Simulation summary

Formula  Method  Remark  Lowest hopping diffusion barrier [eV]  E_exch, barrier for swapping with a top-layer atom [eV]
isolated Co adatom on Cu(111) with 25% Ta in the top layer  r2SCAN+rVV10  not checked against measurements; the adatom is metastable, as it's lower once it enters or rearranges the surface; it may sink or react before it hops; functionals disagree on its spin; the added element's arrangement is assumed  0.145  0.333
isolated Co adatom on Ta(110) with 25% Sb in the top layer  r2SCAN+rVV10  not checked against measurements; the adatom is metastable, as it's lower once it enters or rearranges the surface; the adatom is partly embedded, or the surface buckles under it; functionals disagree on its spin; the added element's arrangement is assumed  0.790  0.375